Calculations on Al substituting for Ta at the (10-11) twin boundary in WC-type TaN (one solute atom per 0.90 nm²) with RPBE (remark: not checked against measurements) yield a segregation energy from a substitutional site in bulk TaN (negative if bound) (most stable site) of -0.88 eV.